Task: estimate the binary-encounter-Bethe (BEB) theory on Hartree-Fock orbitals with an ωB97M-V threshold result for gaseous SiCl3(OH) (name: trichloro(hydroxy)silane) (remark: not checked against measurements).
Answer: total electron impact ionisation cross-section at 12 eV 0.0228 Å², total electron impact ionisation cross-section at 15 eV 0.910 Å², total electron impact ionisation cross-section at 20 eV 3.78 Å², total electron impact ionisation cross-section at 30 eV 8.03 Å², total electron impact ionisation cross-section at 50 eV 11.7 Å² and total electron impact ionisation cross-section at 70 eV 12.6 Å²

Task: estimate the binary-encounter-Bethe (BEB) theory on Hartree-Fock orbitals with an ωB97M-V threshold result for gaseous AlCl3(NH3) (name: amminetrichloroaluminium) (remark: not checked against measurements).
Answer: total electron impact ionisation cross-section at 12 eV 0.127 Å², total electron impact ionisation cross-section at 15 eV 1.89 Å², total electron impact ionisation cross-section at 20 eV 5.44 Å², total electron impact ionisation cross-section at 30 eV 10.2 Å², total electron impact ionisation cross-section at 50 eV 14.0 Å² and total electron impact ionisation cross-section at 70 eV 14.6 Å²

Q: What does binary-encounter-Bethe (BEB) theory on Hartree-Fock orbitals with an ωB97M-V threshold give for gaseous SiCl4 (name: silicon tetrachloride) (remark: not checked against measurements)?
A: The total electron impact ionisation cross-section at 12 eV is 0.0231 Å², the total electron impact ionisation cross-section at 15 eV is 1.28 Å², the total electron impact ionisation cross-section at 20 eV is 4.74 Å², the total electron impact ionisation cross-section at 30 eV is 9.61 Å², the total electron impact ionisation cross-section at 50 eV is 13.6 Å² and the total electron impact ionisation cross-section at 70 eV is 14.3 Å².

Q: What does binary-encounter-Bethe (BEB) theory on Hartree-Fock orbitals with an ωB97M-V threshold give for gaseous PCl2(NCO) (name: dichloro(isocyanato)phosphine) (remark: not checked against measurements)?
A: The total electron impact ionisation cross-section at 12 eV is 0.258 Å², the total electron impact ionisation cross-section at 15 eV is 1.25 Å², the total electron impact ionisation cross-section at 20 eV is 3.79 Å², the total electron impact ionisation cross-section at 30 eV is 7.86 Å², the total electron impact ionisation cross-section at 50 eV is 11.5 Å² and the total electron impact ionisation cross-section at 70 eV is 12.4 Å².

Task: estimate the binary-encounter-Bethe (BEB) theory on Hartree-Fock orbitals with an ωB97M-V threshold result for gaseous B(CF3) (name: (trifluoromethyl)boron) (remark: not checked against measurements).
Answer: total electron impact ionisation cross-section at 12 eV 0.199 Å², total electron impact ionisation cross-section at 15 eV 0.563 Å², total electron impact ionisation cross-section at 20 eV 1.17 Å², total electron impact ionisation cross-section at 30 eV 2.86 Å², total electron impact ionisation cross-section at 50 eV 4.81 Å² and total electron impact ionisation cross-section at 70 eV 5.61 Å²

Q: What does binary-encounter-Bethe (BEB) theory on Hartree-Fock orbitals with an ωB97M-V threshold give for gaseous SnMe(OH)3 (name: trihydroxo(methyl)tin) (remark: not checked against measurements)?
A: The total electron impact ionisation cross-section at 12 eV is 0.111 Å², the total electron impact ionisation cross-section at 15 eV is 0.714 Å², the total electron impact ionisation cross-section at 20 eV is 2.89 Å², the total electron impact ionisation cross-section at 30 eV is 6.55 Å², the total electron impact ionisation cross-section at 50 eV is 9.91 Å² and the total electron impact ionisation cross-section at 70 eV is 10.9 Å².

Q: What does binary-encounter-Bethe (BEB) theory on Hartree-Fock orbitals with an ωB97M-V threshold give for gaseous SiCl2(NH2)2 (name: diaminodichlorosilane) (remark: not checked against measurements)?
A: The total electron impact ionisation cross-section at 12 eV is 0.207 Å², the total electron impact ionisation cross-section at 15 eV is 1.54 Å², the total electron impact ionisation cross-section at 20 eV is 4.52 Å², the total electron impact ionisation cross-section at 30 eV is 8.94 Å², the total electron impact ionisation cross-section at 50 eV is 12.7 Å² and the total electron impact ionisation cross-section at 70 eV is 13.5 Å².

Task: estimate the binary-encounter-Bethe (BEB) theory on Hartree-Fock orbitals with an ωB97M-V threshold result for gaseous RuF2Cl2 (name: dichlorodifluororuthenium) (remark: not checked against measurements; Hartree-Fock's electronic state may differ from DFT's; a ground state's spin is unsure).
Answer: total electron impact ionisation cross-section at 12 eV 0.0619 Å², total electron impact ionisation cross-section at 15 eV 0.609 Å², total electron impact ionisation cross-section at 20 eV 2.61 Å², total electron impact ionisation cross-section at 30 eV 6.26 Å², total electron impact ionisation cross-section at 50 eV 9.77 Å² and total electron impact ionisation cross-section at 70 eV 10.9 Å²

Task: estimate the binary-encounter-Bethe (BEB) theory on Hartree-Fock orbitals with an ωB97M-V threshold result for gaseous (CH2SiCl2)2 (name: 1,1,3,3-tetrachloro-1,3-disilacyclobutane) (remark: not checked against measurements).
Answer: total electron impact ionisation cross-section at 12 eV 0.233 Å², total electron impact ionisation cross-section at 15 eV 2.02 Å², total electron impact ionisation cross-section at 20 eV 7.19 Å², total electron impact ionisation cross-section at 30 eV 14.5 Å², total electron impact ionisation cross-section at 50 eV 20.5 Å² and total electron impact ionisation cross-section at 70 eV 21.6 Å²

Task: estimate the binary-encounter-Bethe (BEB) theory on Hartree-Fock orbitals with an ωB97M-V threshold result for gaseous FCO (name: fluoroformyl radical) (remark: not checked against measurements).
Answer: total electron impact ionisation cross-section at 12 eV 0.0228 Å², total electron impact ionisation cross-section at 15 eV 0.119 Å², total electron impact ionisation cross-section at 20 eV 0.475 Å², total electron impact ionisation cross-section at 30 eV 1.55 Å², total electron impact ionisation cross-section at 50 eV 2.82 Å² and total electron impact ionisation cross-section at 70 eV 3.37 Å²

Q: What does binary-encounter-Bethe (BEB) theory on Hartree-Fock orbitals with an ωB97M-V threshold give for gaseous Ta(tBu)Cl4 (name: (tert-butyl)tetrachlorotantalum) (remark: not checked against measurements; Hartree-Fock's electronic state may differ from DFT's)?
A: The total electron impact ionisation cross-section at 12 eV is 0.282 Å², the total electron impact ionisation cross-section at 15 eV is 2.33 Å², the total electron impact ionisation cross-section at 20 eV is 8.43 Å², the total electron impact ionisation cross-section at 30 eV is 17.1 Å², the total electron impact ionisation cross-section at 50 eV is 24.2 Å² and the total electron impact ionisation cross-section at 70 eV is 25.8 Å².

Q: What does binary-encounter-Bethe (BEB) theory on Hartree-Fock orbitals with an ωB97M-V threshold give for gaseous WO2Et2 (name: diethyldioxotungsten) (remark: not checked against measurements; Hartree-Fock's electronic state may differ from DFT's)?
A: The total electron impact ionisation cross-section at 12 eV is 0.184 Å², the total electron impact ionisation cross-section at 15 eV is 1.12 Å², the total electron impact ionisation cross-section at 20 eV is 4.60 Å², the total electron impact ionisation cross-section at 30 eV is 10.2 Å², the total electron impact ionisation cross-section at 50 eV is 15.3 Å² and the total electron impact ionisation cross-section at 70 eV is 16.7 Å².

Q: What does binary-encounter-Bethe (BEB) theory on Hartree-Fock orbitals with an ωB97M-V threshold give for gaseous ZnFI (name: fluoroiodozinc) (remark: not checked against measurements)?
A: The total electron impact ionisation cross-section at 12 eV is 0.677 Å², the total electron impact ionisation cross-section at 15 eV is 1.98 Å², the total electron impact ionisation cross-section at 20 eV is 3.92 Å², the total electron impact ionisation cross-section at 30 eV is 6.28 Å², the total electron impact ionisation cross-section at 50 eV is 8.01 Å² and the total electron impact ionisation cross-section at 70 eV is 8.31 Å².

Task: estimate the binary-encounter-Bethe (BEB) theory on Hartree-Fock orbitals with an ωB97M-V threshold result for gaseous BMeCl2 (name: dichloro(methyl)borane) (remark: not checked against measurements).
Answer: total electron impact ionisation cross-section at 12 eV 0.0519 Å², total electron impact ionisation cross-section at 15 eV 0.909 Å², total electron impact ionisation cross-section at 20 eV 3.38 Å², total electron impact ionisation cross-section at 30 eV 6.95 Å², total electron impact ionisation cross-section at 50 eV 9.91 Å² and total electron impact ionisation cross-section at 70 eV 10.5 Å²

Task: estimate the binary-encounter-Bethe (BEB) theory on Hartree-Fock orbitals with an ωB97M-V threshold result for gaseous SnH2(OH)2 (name: dihydridodihydroxotin) (remark: not checked against measurements).
Answer: total electron impact ionisation cross-section at 12 eV 0.100 Å², total electron impact ionisation cross-section at 15 eV 0.723 Å², total electron impact ionisation cross-section at 20 eV 2.34 Å², total electron impact ionisation cross-section at 30 eV 4.88 Å², total electron impact ionisation cross-section at 50 eV 7.02 Å² and total electron impact ionisation cross-section at 70 eV 7.60 Å²

Task: estimate the binary-encounter-Bethe (BEB) theory on Hartree-Fock orbitals with an ωB97M-V threshold result for gaseous RuO2Br2 (name: dibromodioxoruthenium) (remark: not checked against measurements; its ionization threshold is unsure; Hartree-Fock's electronic state may differ from DFT's).
Answer: total electron impact ionisation cross-section at 12 eV 0.292 Å², total electron impact ionisation cross-section at 15 eV 1.72 Å², total electron impact ionisation cross-section at 20 eV 4.62 Å², total electron impact ionisation cross-section at 30 eV 8.84 Å², total electron impact ionisation cross-section at 50 eV 12.4 Å² and total electron impact ionisation cross-section at 70 eV 13.3 Å²